Calculated properties

WSi$_{2}$N$_{4}$ (#194)
functional: HSE
computed band gap: 2.6 eV